Simulation summary

We ran PBE0-D3(BJ) on gaseous Cu(allyl) and found that its smallest Cu-C interatomic distance, central atom to ligand is 1.901 angstrom, its longest Cu–C coordination distance at the Cu center is 3.721 angstrom, its IAO charge on the central Cu is 0.33 e and its Q_Bader of the central Cu is 0.24 e.
We ran PBE0-D3(BJ) on gaseous Cu(hfac)(vtms) (hfac: hexafluoroacetylacetonate, vtms: vinyltrimethylsilane, SiC5H12) and found that its distance from the Cu centre to the nearest C ligand atom is 1.976 angstrom, its max. Cu-C bond length in the coordination sphere of the central Cu is 1.982 angstrom, its distance from the Cu center to the coordinated O atom is 1.941 angstrom, its intrinsic atomic orbital (IAO) charge on the central Cu is 0.91 e and its atoms-in-molecules (AIM) charge of the central Cu is 0.77 e.